DFT results

Ag2SiO3 [P212121] | r2SCAN shifted to the HSE06 gap | theoretical absorption onset energy minus bandgap 0.49 eV | direct absorption edge (α = 10 μm⁻¹) 4.09 eV | α at 589 nm (direct transitions only) 0.12 per μm | limiting efficiency of a 0.5-micrometre-thick solar cell based on the direct absorption spectrum 11.6 %